DFT results

hydroxylated m-HfO2(001) at a bridging OH coverage of 7.6 nm⁻², surface O atom (bonded to 2 Hf, and to Ta of the adsorbate; 0.1 Å below the adsorbate-free surface's top heavy atom) beside the adsorbed product of the step O-H* + Ta(NMe2)5 → O-Ta(NMe2)4* + HNMe2, coverage 0.95 × 10¹⁴ cm⁻²; PBEsol ΔSCF on r2SCAN+rVV10 geometries (remark: its lab check passed, but had no case like this; the product may have lower forms); core-level O 1s binding energy (from the vacuum level of the adsorbate-free surface, calibrated to one measured line) 534.90 eV; core-level O 1s binding-energy shift (relative to the substrate's own line) -0.50 eV
fluorinated wurtzite ZnO(10-10), with 11.9 F per nm², surface O atom (bonded to 4 Zn; 1.6 Å below the adsorbate-free surface's top heavy atom) beside reacted HCl (split into Cl (on Zn) and H (on O)), coverage 0.75 per nm²; PBEsol ΔSCF on r2SCAN+rVV10 geometries (remark: its lab check passed, but had no case like this; the surface is metastable, as it has a lower form; other products may be lower); core-level O 1s binding energy (from the vacuum level of the adsorbate-free surface, calibrated to one measured line) 537.40 eV; core-level O 1s binding-energy shift (relative to the substrate's own line) 0.20 eV
a-SiO2 with OH coverage of 4.1 nm⁻², surface O atom (bonded to Si, and to Sb of the adsorbate; accepting an H bond from O; 0.7 Å below the adsorbate-free surface's top heavy atom; one of 2 alike) beside the adsorbed product of the step O-H* + O-Sb(NMe2)2* → (O)2Sb(NMe2)* + HNMe2 (earlier: Sb(NMe2)3 binds at O-H and loses NMe2 as HNMe2), coverage 0.69 × 10¹⁴ cm⁻²; r2SCAN ΔSCF on r2SCAN+rVV10 geometries (remark: its lab check passed, but had no case like this; one small patch, and a learned potential made the glass; the surface is metastable, as it has a lower form; the product may have lower forms; less sure, as electrons probably drifted into a level that the hole pulls down); core-level O 1s binding energy (from the vacuum level of the adsorbate-free surface, calibrated to one measured line) 536.90 eV; core-level O 1s binding-energy shift (relative to the substrate's own line) -1.30 eV; final-state (screening) part of the O 1s shift (relative to the substrate's own line) -0.60 eV